DFT results

fragmentation of surface-bound Al(N(CH₃)₂)3I into Al(N(CH₃)₂)2I and N(CH₃)₂ adsorbates on the aluminum-terminated (110) face of Al₃Ti by r²SCAN+rVV10//rev-vdW-DF2 (remark: the same calculation in rev-vdW-DF2 missed its lab check) -> activation barrier from the adsorbed reactant 0.45 eV
the gas-phase reaction SnMeF3 → SnF3 + Me by a collision-limit estimate on ωB97M(2)//PBE0-D3(BJ) (remark: not checked against measurements) -> log10 of an upper bound on the high-pressure rate constant in s⁻¹ (200 °C) -15.5, log10 of an upper bound on the high-pressure rate constant in s⁻¹ (300 °C) -9.6, log10 of an upper bound on the high-pressure rate constant in s⁻¹ (400 °C) -5.5